{"formula": "the transition state of the gas-phase abstraction Pt(MeCp)(CH3)3 + OH → Pt(cyclo[C(CH2)CHCHCHCH])(CH3)3 + H2O", "case": "doublet path", "xc": "ωB97X-D3(BJ)", "bond-breaking C···H distance [Å]": 1.20, "Mayer bond index of the breaking C···H bond": 0.73, "bond-forming O···H distance [Å]": 1.37, "Mayer bond order of the forming O-H bond": 0.33}
{"formula": "gaseous GeH(OH)2", "case": "name: hydridodihydroxogermanium", "xc": "binary-encounter-Bethe (BEB) theory on Hartree-Fock orbitals with an ωB97M-V threshold", "remark": "not checked against measurements", "⟨σ_ion v⟩ for Maxwellian electrons at kT_e = 2 eV [m³/s]": 2e-16, "⟨σ_ion v⟩ for Maxwellian electrons at kT_e = 3 eV [m³/s]": 1.4e-15, "⟨σ_ion v⟩ for Maxwellian electrons at kT_e = 5 eV [m³/s]": 8.4e-15, "⟨σ_ion v⟩ for Maxwellian electrons at kT_e = 10 eV [m³/s]": 4.4e-14}
{"formula": "a-InGaZnO4 with 6.9 OH/nm²", "case": "reaction O-BCl2* + H2O → O-BCl(OH)* + HCl (co-reactant's ligand exchange; following O-H* + BCl3 → O-BCl2* + HCl; the grafted B is bonded to one O and one OH of the surface), 1.16 nm² cell", "xc": "RPBE//r2SCAN+rVV10", "remark": "not checked against measurements; one patch of a glass that a learned potential made", "ΔE_ads before reaction (negative if bound) [eV]": -0.35, "E_rxn (separated products vs. separated reactants) [eV]": -0.08, "E_rxn at the most stable site found (separated products vs. separated reactants) [eV]": -0.14}
{"formula": "gas-phase dissociative ionization e⁻ + RuEt(CO) → RuEt + CO⁺ + 2 e⁻", "xc": "PBE0-D3(BJ)//ωB97X-D3(BJ)", "remark": "not checked against measurements; a species has a lower, rearranged form", "thermodynamic threshold (T = 0 K) [eV]": 16.43}
{"formula": "short-circuited metal-insulator-metal stack (metal: Pt(111), insulator: wurtzite Al0.67Sc0.33N(0001))", "case": "8 cation planes thick, ordered alloy with zigzag chains of the rarer cation, at -1% biaxial strain, fcc Pt strained to fit the film, abrupt single-domain model", "xc": "HSE06 band edges on the r2SCAN+rVV10 line-up", "remark": "this method missed its lab check", "electron barrier height for polarization directed away from the interface [eV]": 2.33, "electron barrier height for polarization directed toward the interface [eV]": 2.69, "p-type SBH (polarization away from the interface) [eV]": 2.10, "hole injection barrier at the electrode to which the polarization points [eV]": 1.74}
{"formula": "anation of [Mo(H2O)6]³⁺ by NO3⁻ in aqueous medium to yield [Mo(NO3)(H2O)5]²⁺ and H2O", "case": "ligand, in any protonation state: nitrate", "xc": "PBE0-D3(BJ)/SMD//B3LYP-D4 with 12 explicit outer waters", "remark": "the same calculation in ωB97M-V/SMD missed its lab check; the method's mean absolute error on like measurements is 2.2 log units", "common logarithm of the equilibrium binding constant at 25 °C": 3.1}
{"formula": "the gas-phase dissociative ionization e⁻ + GaEt2Cl → GaEt2⁺ + Cl + 2 e⁻", "xc": "CCSD(T)//ωB97X-D3(BJ)", "remark": "not checked against measurements", "thermodynamic threshold (T = 0 K) [eV]": 10.56}
{"formula": "anation of [Au(H2O)4]³⁺ by C2H2N3⁻ in aqueous medium to yield [Au(C2H3N3)(OH)(H2O)2]²⁺ and H2O", "case": "ligand, in any protonation state: 1,2,4-triazole", "xc": "DLPNO-CCSD(T)/CBS//B3LYP-D4 plus ωB97M-V/SMD solvation with no outer waters", "remark": "the same calculation in ωB97M-V/SMD missed its lab check; the method's mean absolute error on like measurements is 9.5 log units", "common logarithm of the equilibrium binding constant at 25 °C": 49.0}
{"formula": "isolated neutral Sc–Ni diatomic system", "case": "lowest electronic state found, relative to the separate atoms", "xc": "scalar-relativistic r2SCAN", "remark": "not checked against measurements", "pair interaction energy at an interatomic distance of 1.8 Å [eV]": -2.523}
{"formula": "the gas-phase dissociative electron attachment e⁻ + SiMeCl → SiMe⁻ + Cl", "xc": "r2SCAN-D4//ωB97X-D3(BJ)", "remark": "not checked against measurements", "thermodynamic threshold (T = 0 K) [eV]": 3.51}
{"formula": "IrO2(a) → IrO(a) + O(a) on the Ir(211) facet", "xc": "rev-vdW-DF2", "iridium-oxygen distance in the activated complex (bond being broken) [Å]": 2.44, "magnitude of the imaginary frequency at the transition state in the rigid-slab approximation [1/cm]": 63, "net atomic Bader charges summed over the adsorbate in the transition state [e]": -0.69, "zero-point vibrational energy correction to the forward reaction barrier [eV]": -0.02}
{"formula": "amorphous In-Ga oxide (In:Ga = 1:2)", "case": "Ga atom (bonded to 4 O and 1 H; to 5 O without the defect; 1.80 Å from the defect) at an O vacancy holding one H (charge -1; as H on metal; the missing O was bonded to 4 Ga; nearest metals Ga at 1.7 Å, Ga at 2.0 Å, Ga at 2.2 Å, Ga at 2.2 Å and Ga at 3.3 Å)", "xc": "HSE06 on r2SCAN geometries", "remark": "such values missed their lab check; a learned potential made the glass; it may ionize in a larger cell; metals trap two of the electrons, and in HSE06 such forms are almost never as stable as charge +1", "⁷¹Ga C_Q [MHz]": 15.3}
{"formula": "gas-phase reaction Sn(NMe2)3(OH) → Sn(NMe2)3 + OH", "xc": "a collision-limit estimate on CCSD(T)//PBE0-D3(BJ)", "remark": "not checked against measurements", "log10 k∞ (s⁻¹), upper bound, 200 °C": -22.8, "log10 k∞ (s⁻¹), upper bound, 300 °C": -15.8, "log10 k∞ (s⁻¹), upper bound, 400 °C": -10.9}
{"formula": "(0001)-oriented α-Al2O3 with a hydroxylated surface, 15.3 bridge-bonded OH per nm²", "case": "reaction O-H* + TiCl4 → O-TiCl3* + HCl (first ligand exchange), 1.37 nm² cell", "xc": "ωB97M-V//r2SCAN+rVV10", "remark": "not checked against measurements", "ΔE_ads before reaction (negative if bound) [eV]": -1.01, "E_rxn (separated products vs. separated reactants) [eV]": -0.44, "E_rxn at the most stable site found (separated products vs. separated reactants) [eV]": -1.46, "ΔE_rxn from the separated reactants to the adsorbed products, prior to desorption [eV]": -0.84, "desorption energy of the gaseous product [eV]": 0.40}
{"formula": "H interstitial in amorphous In-Ga-Zn-O (In:Ga:Zn = 10:1:1)", "case": "charge +1, as a hydroxyl whose O is bonded to In at 2.13 Å, In at 2.25 Å, In at 2.34 Å, with the next O 1.6 Å from H", "xc": "DFT (r2SCAN)", "remark": "a learned potential made the glass; this method's wavenumbers just missed their lab check", "harmonic vibrational frequency of the O-H stretch [1/cm]": 2838, "O-H bond length [Å]": 1.008, "Bader charge of the hydrogen atom [e]": 0.62}
{"formula": "molybdenum silicide (Mo3Si)", "sg": "No. 223", "case": "Pt at the Si position (PtSi)", "xc": "DFT (PBEsol)", "remark": "not checked against measurements", "relative formation energy of Pt (most stable site = 0) under extreme Mo-rich conditions, at which a native defect forms at no energy cost [eV]": 0.00, "relative formation energy of Pt (most stable site = 0) under extreme Si-rich conditions, at which a native defect forms at no energy cost [eV]": 0.84, "relative formation energy of Pt (most stable site = 0) at chemical potentials midway between the two limits [eV]": 0.00}
{"formula": "isolated neutral Br–W diatomic system", "case": "lowest electronic state found, relative to the separate atoms", "xc": "scalar-relativistic LDA", "remark": "not checked against measurements", "pair interaction energy at an interatomic distance of 0.35 Å [eV]": 8824.6, "pair interaction energy at an interatomic distance of 0.4 Å [eV]": 6023.7, "pair interaction energy at an interatomic distance of 0.45 Å [eV]": 4245.8, "pair interaction energy at an interatomic distance of 0.5 Å [eV]": 3043.3, "pair interaction energy at an interatomic distance of 0.6 Å [eV]": 1589.2, "pair interaction energy at an interatomic distance of 0.7 Å [eV]": 884.6}
{"formula": "bare TiSi2 (001) substrate (C54 phase)", "case": "surface Ti atom (bonded to 2 H and 8 Si, and to C of the adsorbate; level with the adsorbate-free surface's top heavy atom) beside intact adsorbed Pt(MeCp)Me3, coverage 0.64 per nm²", "xc": "r2SCAN ΔSCF on r2SCAN+rVV10 geometries", "remark": "its lab check passed, but had no case like this; the thin slab distorts; the surface is metastable, as it has a lower form; partly dissociated, with a bond stretched by over 18%; at best metastable, as a reacted form is lower", "Ti 2p3/2 CLS relative to the substrate component [eV]": 0.67, "initial-state contribution to the substrate-referenced titanium 2p3/2 binding-energy shift [eV]": 1.02, "Ti 2p3/2 final-state shift vs. the substrate line [eV]": -0.35}
{"formula": "α-cristobalite SiO2(101) with 4.9 single silanols per nm²", "case": "etch step (*O)3Zr(OH) + HF(g) + H2O(g) → (*O)3ZrF + H2O(g) + H2O(g) (HF replacing OH, with H2O as the proton's relay; Zr in place of the reacting Si atom), 1.63 nm² cell", "xc": "HSE06-D3(BJ)//r2SCAN+rVV10", "remark": "not checked against measurements", "energy of reaction for infinitely separated reactants and products [eV]": -0.51, "ΔE (separated reactants → adsorbed products) [eV]": -1.58, "E_des (both gaseous products together) [eV]": 1.07}
{"formula": "oxygen vacancy in 2:3:1 amorphous In-Ga-Zn oxide (In:Ga:Zn cation ratio)", "case": "Fermi level at the conduction band minimum, against ½O2", "xc": "HSE06 (relaxed in HSE06)", "remark": "a learned potential made the glass; not checked against measurements", "inter-sample standard deviation of the defect formation energy at its most stable site, charge +2 [eV]": 0.20, "inter-sample standard deviation of the defect formation energy at its most stable site, charge 0 [eV]": 0.14}
{"formula": "the aqueous cleavage of the Si-O bond of Si(OSiH3)2(OH)-OSiH3 (a cluster model of SiO2) by water (helped by acetic acid)", "case": "3 further explicit waters, etchant at 1 mol/L, associative path", "xc": "ωB97M-V/SMD//B3LYP-D4", "remark": "this method missed its lab check", "free energy of the pre-reaction complex with respect to the isolated reactants at 25 °C [kJ mol⁻¹]": 14.3, "ΔG_TS1 relative to the sum of the isolated reactants (Si–O bond making, T = 25 °C) [kJ mol⁻¹]": 60.4, "ΔG(separated reactants → intermediate adduct) at 25 °C [kJ mol⁻¹]": 53.8, "free energy of the second transition state (Si–O bond breaking and 2 hydrogen transfers) with respect to the isolated reactants at 25 °C [kJ mol⁻¹]": 85.9, "ΔG of the product complex vs. separated reactants (25 °C) [kJ mol⁻¹]": 28.3}
{"formula": "F atom transfer from adsorbed SiClF3 to the Si-terminated (112) surface of tetragonal WSi2, leaving SiClF2*", "xc": "RPBE//rev-vdW-DF2", "remark": "not checked against measurements", "ΔE_rxn (species adsorbed separately) [eV]": -1.05}
{"formula": "Cu", "sg": "No. 225", "case": "substitutional W atom (WCu), 108-site supercell", "xc": "DFT (r2SCAN)", "magnetic moment on the W atom [Bohr magnetons]": 0.00}
{"formula": "monolayer BN on a polar monolayer of α-In2Se3-type Ga2Se3", "case": "√7×√7 on √3×√3 cells, rotated by 11°, the polar layer strained to fit, the polar layer's dipole away from BN, which lies on its sixfold side", "xc": "r2SCAN+rVV10", "remark": "not checked against measurements", "E_VBM(BN) − E_VBM(polar layer) [eV]": 0.225, "vacuum-aligned VBM of BN (vacuum taken below the polar layer) [eV]": -4.976, "CBO (BN CBM minus polar-layer CBM) [eV]": 4.199, "conduction band edge Ec of BN with respect to the vacuum level beneath the polar layer [eV]": 0.394}
{"formula": "gaseous Si(NH2)(OMe)2", "case": "name: amidodimethoxosilicon", "xc": "ωB97M-V//ωB97X-D3(BJ)", "energy change of the cation on relaxation from the neutral geometry [eV]": -1.82, "energy of the optimised anion relative to the vertically formed anion [eV]": -0.82}
{"formula": "an O vacancy near the interface of orthorhombic Hf0.5Zr0.5O2(100) on amorphous SiO2", "case": "5.7 Å into the orthorhombic Hf0.5Zr0.5O2 from interface 2, at a site bonded to 2 Hf + 1 Zr", "xc": "hybrid DFT (HSE06)", "remark": "one site in one model; a metastable level; a nearby site is lower; a lower state of another sort isn't counted; this method missed its lab check", "trap level Et(+1/0) referenced to EV of orthorhombic Hf0.5Zr0.5O2 [eV]": 3.99, "transition level below conduction band of orthorhombic Hf0.5Zr0.5O2 (+1/0) [eV]": 1.58, "+1/0 CTL referenced to the VBM of amorphous SiO2 [eV]": 4.36, "CTL (+1/0) depth below the a-SiO2 CBM [eV]": 3.11}
{"formula": "the gas-phase reaction MoOF4 + cyclo[CH2SiH2CH2SiH2] → MoO(CH2SiH2CH2SiH2F)F3", "case": "second reactant: a molecular model of a carbosilane ring of two Si; surface modeled: a low-k organosilicate", "xc": "transition-state theory with Eckart tunneling on PW6B95-D3(BJ)//ωB97X-D3(BJ) (ωB97X-V for some structures)", "remark": "not checked against measurements", "log10 of the high-pressure-limit rate constant (cm³ molecule⁻¹ s⁻¹) at 100 °C": -26.6, "log10 of the high-pressure-limit rate constant (cm³ molecule⁻¹ s⁻¹) at 200 °C": -24.0, "log10 of the high-pressure-limit rate constant (cm³ molecule⁻¹ s⁻¹) at 300 °C": -22.3, "log10 of the high-pressure-limit rate constant (cm³ molecule⁻¹ s⁻¹) at 400 °C": -21.0}
{"formula": "zinc blende AlN with Er on 8.33% of the cation sites", "case": "stress-free, one quasi-random Al44Er4N48 cell", "xc": "DFT (LDA)", "remark": "not checked against measurements", "energy above the wurtzite phase [meV per formula unit]": 56.2}
{"formula": "a-HfO2 (6.7 OH/nm²)", "case": "reaction Ru(tmm)(CO)3 → Ru(tmm)(CO)2* + CO (Ru(tmm)(CO)3 = tricarbonyl(trimethylenemethane)ruthenium) at a full inhibitor layer of bis(dimethylamino)dimethylsilane (bound by SiMe2(NMe2)2 + H* → SiC4H12N* + C2H7N; 1.7 per nm²), 1.19 nm² cell, gas at 10 Pa", "xc": "transition-state theory on r2SCAN+rVV10", "remark": "not checked against measurements; one patch of a glass that a learned potential made; with estimated vibrations", "Arrhenius Ea of the reaction from the adsorbed state at 250 °C [eV]": 2.00, "log10 of the prefactor of the reaction from the adsorbed state in s⁻¹ at 250 °C": 13.2, "log k (base 10, k in s⁻¹) for the surface reaction from the adsorbed state at 250 °C": -6.0, "log10(k_−1/s⁻¹) for the reverse step at 250 °C": 11.5, "Arrhenius activation energy of the gaseous product's desorption step, 250 °C [eV]": 0.14, "log10 of the product desorption prefactor in s⁻¹ (250 °C)": 13.9}
{"formula": "gas-phase reaction NiF → Ni + F", "xc": "a collision-limit estimate on ωB97M-V//PBE0-D3(BJ)", "remark": "not checked against measurements; unsure, as CCSD(T) disagrees; a ground state's spin is unsure; the program warned about an electronic state", "log10 k∞ (s⁻¹), upper bound, 200 °C": -30.7, "log10 k∞ (s⁻¹), upper bound, 300 °C": -22.6, "log10 k∞ (s⁻¹), upper bound, 400 °C": -17.0}
{"formula": "the reaction 2 Ni(iPr-dad)2(g) + SiCl4(g) + 2 H2(g) → Ni2Si(s) + 4 iPr-dad(g) + 4 HCl(g)", "case": "iPr-dad: 1,4-diisopropyl-1,4-diazabutadiene", "xc": "RPBE//rev-vdW-DF2", "remark": "this method missed its lab check, putting depositions too far uphill", "ΔEel for the reaction [eV]": 0.59, "Gibbs reaction energy at 200 °C, all gases at 1 bar each [eV]": -2.52, "Gibbs reaction energy at 300 °C, all gases at 1 bar each [eV]": -3.14, "Gibbs reaction energy at 400 °C, all gases at 1 bar each [eV]": -3.75}
{"formula": "gas-phase reaction Mn(acac)2 + H2O → Mn(OH)(acac) + Hacac", "case": "acac: acetylacetonato", "xc": "r2SCAN-D4//PBE0-D3(BJ)", "remark": "not checked against measurements", "heat of reaction at 298 K (ΔH, negative if exothermic) [kJ mol⁻¹]": 100.0}